First-principles data

When a two-dimensional crystal of rhombohedral Cl6Cu2Sn (R-3) (number of layers: 2) is calculated with rVV10, the EA is 5.85 eV. We ran HSE on tetragonal MgPd3Sc2 (P4/mmm) and found that its DOS near EF (about ±0.2 eV) is 0.399 states/eV per atom. When CaLaYAg (P4mm) is calculated with r2SCAN+D3(BJ)-ATM, the mean atomic volume is 30.8 A^3/atom. We ran MACE-MPA-0 (machine-learned potential) on monoclinic AsBiPSn4 (P21/m) (remark: doubtful: it relaxed to a cell whose proportions differ from the given one's by over 8%) and found that its VRH shear modulus G is 15.25 GPa, its Hill Young's modulus EH is 40.83 GPa, its maximum zone-centre vibrational frequency of the computational cell is 201.2 1/cm, its energy of mixing ΔE_mix (reference states: Sn4BiP2 and Sn4BiAs2, both in space group R-3m) is 2.129 meV per atom, its νH is 0.339 and its polycrystalline P-wave velocity is 2.997 km/s. We ran HSE on a (0 1 0) slab of orthorhombic Ba2SeTe (Pmmn) (film 13.5 angstroms in thickness) and found that its calculated minimum direct band gap is 2.412 eV. When Cu_Fe in orthorhombic FeLi2O4Si (Pmn21) (1 in every 4 substituted) is calculated with r2SCAN+rVV10, the substitutional energy is 0.87 eV. When Ir6SnGe2B6 (Fmmm) is calculated with GGA-PBEsol, the mean atomic volume is 12.0 A^3/atom. When the (101) surface of Mg2Sc2Co (I4/mmm) (12.3 Å film) is calculated with PBEsol+SOC, the work function is 3.07 eV. We ran r²SCAN on a (0 0 1) slab of rock-salt AmP (film 8.4 angstroms in thickness) and found that its work function is 3.75 eV. We ran MS0 on cubic Cl6Fr2Mo (Fm-3m) and found that its DOS near EF (about ±0.4 eV) is 0.451 states/eV per atom, its spin polarization near the Fermi level is 100 % and its largest local magnetic moment (spin contribution) is 1.753 μ_B. When Lu_La in orthorhombic Al4Au3GaLa2 (C222) (1 in every 6 substituted) is calculated with r²SCAN, the DOS near EF (about ±0.4 eV) is 0.403 states/eV per atom. When orthorhombic CuGdO3 (Pnma) is calculated with HISS, the calculated band gap is 2.05 eV.